First-principles data

According to RPBE ΔSCF on r²SCAN+rVV10 geometries, a surface W atom (bonded to 10 W, and to Cl and Al of the adsorbate; 0.1 Å above the adsorbate-free surface's top heavy atom; one of 2 alike) beside intact adsorbed AlCl3 on pristine W(110) (coverage 0.88 per nm²) (remark: its lab check passed, but had no case like this; at best metastable, as a reacted form is lower) has a BE(W 4f7/2) relative to the Fermi edge with single-line experimental calibration of 31.34 eV and a W 4f7/2 relative binding energy (substrate line set to zero) of -0.05 eV.